Calculated properties

- ordered In0.25Ga0.5Al0.25As (space group R3m, #160), -1% uniaxial strain along [0001]: PET-MAD-S 1.6 (machine-learned potential) strain energy 0.864 meV/atom, uniaxial stress (tension positive) -1.163 GPa
- Pb3SnSe4 (space group P4/mmm, #123), +0.8% uniaxial strain along [110]: GFN1-xTB (tight binding) strain energy 1.423 meV/atom, uniaxial stress (tension positive) 2.247 GPa
- Sb2SeTe2, isolated sheet, +2% biaxial strain in its plane: revPBE strain energy 4.882 meV/atom, mean normal membrane stress (tension positive) 1.399 N/m
- Sc2TiSiO7 (space group Cm, #8), -2.4% biaxial strain in the (001) plane: PBE strain energy 10.95 meV/atom, direction-averaged in-plane stress σip (positive for tension) -5.709 GPa
- tetragonal PbTiO3 (space group P4mm), +2.4% uniaxial strain along [100], other dimensions held: PBEsol strain energy 5.020 meV/atom, uniaxial stress (tension positive) 5.213 GPa
- Sr2GaTaO6 (space group I4/m), -3% uniaxial strain along [001], other dimensions held: PBE strain energy 10.38 meV/atom, uniaxial stress (tension positive) -9.336 GPa
- Pt3Cu (space group Pmmm, #47), +2.4% uniaxial strain along [001], other dimensions held: MEAM (force field) strain energy 7.400 meV/atom, uniaxial stress (tension positive) 6.564 GPa
- ordered Hf0.25Zr0.5Ti0.25Si (space group Pm, #6), -1% uniaxial strain along [001]: PET-OMat-S (machine-learned potential) strain energy 1.390 meV/atom, uniaxial stress (tension positive) -2.662 GPa
- ZrNb5N6 (space group R32), +1.5% biaxial strain in the (10-10) plane: PET-MAD-S 1.6 (machine-learned potential) strain energy 8.036 meV/atom, direction-averaged in-plane stress σip (positive for tension) 7.903 GPa
- Pb3ZrTi2O9 (space group Pmm2, #25), +1.5% uniaxial strain along [100], other dimensions held: MACE-MPA-0 (machine-learned potential) (remark: doubtful: it relaxed to a cell whose proportions differ from the given one's by over 8%) strain energy 1.646 meV/atom, uniaxial stress (tension positive) 2.335 GPa
- ordered Hg0.125Zn0.875Se0.5S0.5 (space group Pm, #6), -1% biaxial strain in the (001) plane: Stillinger-Weber (force field) strain energy 1.969 meV/atom, direction-averaged in-plane stress σip (positive for tension) -1.448 GPa
- ordered Ta0.5Nb0.5P2 (space group Cm, #8), +2.4% uniaxial strain along [100]: AM05 strain energy 9.390 meV/atom, uniaxial stress (tension positive) 8.087 GPa
- ordered NiSi0.125Ge0.875 (space group Pm, #6), +1.6% biaxial strain in the (001) plane: SevenNet-0 (machine-learned potential) strain energy 2.507 meV/atom, direction-averaged in-plane stress σip (positive for tension) 1.913 GPa
- YLuCl6, isolated sheet, +1.5% biaxial strain in its plane: PBE strain energy 0.993 meV/atom, mean normal membrane stress (tension positive) 0.392 N/m
- marcasite-type FeSe2 (space group Pnnm, #58), +2% biaxial strain in the (010) plane: SevenNet-l3i5 (machine-learned potential) strain energy 7.583 meV/atom, direction-averaged in-plane stress σip (positive for tension) 3.644 GPa
- CaCd2P2 (space group P-3m1, #164), +2% biaxial strain in the (0001) plane: PET-OMat-S (machine-learned potential) strain energy 7.045 meV/atom, direction-averaged in-plane stress σip (positive for tension) 2.387 GPa